At the r2SCAN meta-GGA level, LaMnNi4 in #65 shows a calculated band gap of 0.00 eV. At the GW (G₀W₀@r²SCAN) level, K5Ag2Se2Cl3 in #139 (start: r²SCAN) shows a calculated band gap of 2.28 eV. According to HSE06 hybrid DFT, BaHgF4 in #140 has a calculated band gap of 4.33 eV. According to r2SCAN meta-GGA, Rb2MgF4 in #227 has a calculated band gap of 6.62 eV.